phonons alone in r²SCAN, at 300 K run on Ni₄ZnAl₂Ge [I4/mmm, no. 139], spin-orbit: if heavy finished: phonon-limited electrical resistivity at room temperature = 9.92 uOhm cm, electron mean free path λ at room temperature (r2SCAN, with any SOC correction) = 10.7 nm
phonons alone in r²SCAN, at 300 K run on Ba₄Pd₃Cu₃ [R3m, no. 160], spin-orbit: if heavy finished: phonon-limited electrical resistivity at room temperature = 19.90 uOhm cm, electron mean free path λ at room temperature (r2SCAN, with any SOC correction) = 12.8 nm
phonons alone in PBEsol, with the spins held in order, at 300 K run on ZrTiFe4 [F-43m] finished: phonon-limited electrical resistivity at room temperature = 34.77 uOhm cm, phonon-limited electron MFP at room temperature = 3.9 nm
the Boltzmann equation for a metal (on r²SCAN's electron-phonon coupling, with PBEsol's spin-orbit correction) run on Zr₃C₂Te [P6₃/mmc, no. 194], spin-orbit: if heavy finished: phonon-limited electrical resistivity at room temperature = 20.92 uOhm cm, r2SCAN electron-phonon resistivity at room temperature in the lowest-resistivity direction, including any SOC correction = 17.85 uOhm cm, r2SCAN electrical resistivity anisotropy ratio (max/min, including any SOC correction) = 1.79, electron mean free path λ at room temperature (r2SCAN, with any SOC correction) = 15.9 nm, r2SCAN Drude scattering time τ of electrons at room temperature, including any SOC correction = 26.5 fs, r2SCAN square-wire resistivity ρ (w = 8 nm, T = 300 K, any SOC correction included) = 46.2 uOhm cm
phonons alone in r²SCAN, at 300 K run on Mg2B2N [R-3m], spin-orbit: if heavy finished: phonon-limited electrical resistivity at room temperature = 18.10 uOhm cm, electron mean free path λ at room temperature (r2SCAN, with any SOC correction) = 6.5 nm
phonons alone in r²SCAN, at 300 K run on LiY₂Mg₂AlB₁₂ [Pmm2, no. 25], spin-orbit: if heavy finished: phonon-limited electrical resistivity at room temperature = 12.02 uOhm cm, electron mean free path λ at room temperature (r2SCAN, with any SOC correction) = 20.9 nm
phonons alone in PBEsol, with the spins held in order, at 300 K run on CuMnTe₂ [I4̄2d, no. 122] finished: phonon-limited electrical resistivity at room temperature = 56.71 uOhm cm, phonon-limited electron MFP at room temperature = 4.6 nm
the Boltzmann equation for a metal (on r²SCAN's electron-phonon coupling, with PBEsol's spin-orbit correction) run on rock salt HfC, spin-orbit: if heavy finished: phonon-limited electrical resistivity at room temperature = 14.88 uOhm cm, r2SCAN electron-phonon resistivity at room temperature in the lowest-resistivity direction, including any SOC correction = 14.88 uOhm cm, r2SCAN electrical resistivity anisotropy ratio (max/min, including any SOC correction) = 1.00, electron mean free path λ at room temperature (r2SCAN, with any SOC correction) = 25.3 nm, r2SCAN Drude scattering time τ of electrons at room temperature, including any SOC correction = 28.8 fs [measured: resistivity 39 μΩ cm (298 K)]
the Boltzmann equation for a metal (on r²SCAN's electron-phonon coupling, with PBEsol's spin-orbit correction) run on Lu₃Pd₇Au₂ [P4/mmm, no. 123], spin-orbit: if heavy finished: phonon-limited electrical resistivity at room temperature = 4.99 uOhm cm, r2SCAN electron-phonon resistivity at room temperature in the lowest-resistivity direction, including any SOC correction = 4.97 uOhm cm, r2SCAN electrical resistivity anisotropy ratio (max/min, including any SOC correction) = 1.01, electron mean free path λ at room temperature (r2SCAN, with any SOC correction) = 64.1 nm, r2SCAN Drude scattering time τ of electrons at room temperature, including any SOC correction = 69.8 fs, r2SCAN square-wire resistivity ρ (w = 8 nm, T = 300 K, any SOC correction included) = 19.2 uOhm cm
the Boltzmann equation for a metal (on r²SCAN's electron-phonon coupling, with PBEsol's spin-orbit correction) run on TaIr [Cmcm, no. 63], spin-orbit: if heavy finished: phonon-limited electrical resistivity at room temperature = 39.67 uOhm cm, r2SCAN electron-phonon resistivity at room temperature in the lowest-resistivity direction, including any SOC correction = 24.00 uOhm cm, r2SCAN electrical resistivity anisotropy ratio (max/min, including any SOC correction) = 4.53, electron mean free path λ at room temperature (r2SCAN, with any SOC correction) = 6.1 nm, r2SCAN Drude scattering time τ of electrons at room temperature, including any SOC correction = 9.0 fs, r2SCAN square-wire resistivity ρ (w = 8 nm, T = 300 K, any SOC correction included) = 34.4 uOhm cm
phonons alone in r²SCAN, at 300 K run on TiV₂CN₂ [P6₃/mmc, no. 194], spin-orbit: if heavy finished: phonon-limited electrical resistivity at room temperature = 30.39 uOhm cm, electron mean free path λ at room temperature (r2SCAN, with any SOC correction) = 12.5 nm
the Boltzmann equation for a metal (on r²SCAN's electron-phonon coupling, with PBEsol's spin-orbit correction) run on Sc₃BiSb₂ [P3̄m1, no. 164], spin-orbit: if heavy finished: phonon-limited electrical resistivity at room temperature = 21.96 uOhm cm, r2SCAN electron-phonon resistivity at room temperature in the lowest-resistivity direction, including any SOC correction = 21.62 uOhm cm, r2SCAN electrical resistivity anisotropy ratio (max/min, including any SOC correction) = 1.05, electron mean free path λ at room temperature (r2SCAN, with any SOC correction) = 22.8 nm, r2SCAN Drude scattering time τ of electrons at room temperature, including any SOC correction = 36.1 fs, r2SCAN square-wire resistivity ρ (w = 8 nm, T = 300 K, any SOC correction included) = 81.0 uOhm cm